Computed values

tetragonal PbHgSe$_{2}$ (space group #123)
functional: MS2
calculated E$_{g}$: 0.00 eV